Formula, Space group, Functional, Reuss bulk modulus at 300 K by r2SCAN [GPa]
ZrSn₃O₈, Pmmm, "r²SCAN, Reuss's bound at 300 K", 197.5
Nd₄Zn₁₂PbSnGe₄, Pmm2, "r²SCAN, Reuss's bound at 300 K", 73.0
BaSrLa₄Be₂O₁₀, P2₁, "r²SCAN, Reuss's bound at 300 K", 116.2
ScVCrGa, F4̄3m, "r²SCAN, Reuss's bound at 300 K", 85.5
CaGe2O5, Pbam, "r²SCAN, Reuss's bound at 300 K", 155.6
Sc₃Se₂S₂, C2/m, "r²SCAN, Reuss's bound at 300 K", 62.9
Hf2Rh5PtB, Cm, "r²SCAN, Reuss's bound at 300 K", 224.4
Hf6Fe23, Fm-3m, "r²SCAN, Reuss's bound at 300 K", 147.6
Rb₂Ba₂Mg₇Ga₄F₂₄, Fd3̄m, "r²SCAN, Reuss's bound at 300 K", 60.1
MgMn4S5, I4/mmm, "r²SCAN, Reuss's bound at 300 K", 78.8
Ag₆ZnSi, P6̄m2, "r²SCAN, Reuss's bound at 300 K", 90.6
YTh₃In₂, Fmm2, "r²SCAN, Reuss's bound at 300 K", 59.3